DFT results

Formula, Symmetry, Method, E_f [eV per atom]
Sr2YCu2NiO7, Ima2, r2SCAN+U, -2.17